Computed values

When Ru at the Mo position (Ru_Mo) in 3R-MoS2 (R3m) is calculated with r2SCAN+rVV10, the Bader charge of the Ru atom (defect charge +2) is 0.63 e and the Bader charge of the Ru atom (defect charge +1) is 0.65 e.
When gaseous CF⁺ (singlet, cation of: carbon monofluoride) is calculated with ωB97X-D3(BJ), the C-F distance is 1.158 Å.
We ran CCSD(T)//ωB97X-D3(BJ) on the electron-induced dipolar dissociation of gaseous SbHBr into Br⁻ and SbH⁺ (remark: not checked against measurements) and found that its thermochemical threshold energy at 0 K is 7.89 eV.
We ran HSE06 on r2SCAN geometries on an O atom (neighbours Ga at 1.85 Å (which has 4 O), Zn at 1.90 Å (4 O), Zn at 1.94 Å (4 O); 2.35 Å from the defect) at interstitial H (charge 0; as H on metal; nearest metals Zn at 1.8 Å, Zn at 1.8 Å, In at 2.7 Å, Ga at 2.9 Å and In at 3.1 Å) in amorphous InGaZnO4 of low density (4.75 g/cm³) (remark: a learned potential made the glass; the structure isn't a minimum in HSE06; this form is never the stable one in HSE06) and found that its isotropic ¹⁷O hyperfine coupling is -45.1 MHz, its principal ¹⁷O hyperfine value (smallest in size) is -24.6 MHz, its principal ¹⁷O hyperfine value (middle in size) is -24.9 MHz and its principal ¹⁷O hyperfine value (largest in size) is -85.9 MHz.